Calculated properties

first intermediate in the aqueous cleavage of the Zr-O bond of Zr(OSiH3)2(OH)-OSiH3 (a cluster model of a silicate of Zr) by HF with H3O⁺, 3 further explicit waters, etchant at 1 mol/L, its parts already together, a path on which the metal first binds the new group; at this point: with the bond whole and a new group other than water on the metal; B3LYP-D4/C-PCM; Zr-O bond distance (bond to the leaving group): 1.990 angstrom; interatomic distance between Zr and F in the new bond: 2.364 angstrom; angle between the newly formed bond and the leaving-group bond: 77 °
magnesium monoxide, (Sc_Mg–Sc_Mg) defect complex, charge +1, spin 1/2, about D2h symmetry, nucleus: O with 6 Mg at 2.09 to 2.10 Å, 4.71 Å from the atom with the most spin, mean of 2 alike; PBEsol on HSE06 geometries; ¹⁷O isotropic hyperfine coupling constant: -3.60 MHz; ¹⁷O anisotropic hfi parameter (A∥ − a)/2: -0.27 MHz; ¹⁷O quadrupolar coupling constant CQ: 0.29 MHz; atomic spin population (Voronoi partitioning): 0.002 electrons